With PET-OMat-S (machine-learned potential), we obtain for Co3Fe [P6_3/mmc] a lowest optical-branch frequency at the BZ center (negative for an imaginary mode) of 115.5 cm⁻¹. Calculations on TaW6Al [R-3m] with r2SCAN yield a calculated E_gap of 0.00 eV. Calculations on Zn4InAlO7 [P6_3/mmc] (uniaxial [1-100] strain of -2.4%) with HSE06@PBE yield a calculated minimum direct energy gap of 3.040 eV. With MACE-MPA-0 (machine-learned potential), we obtain for BaSrYFeO6 [F-43m] a lowest optical-branch frequency at the BZ center (negative for an imaginary mode) of -90.39 cm⁻¹.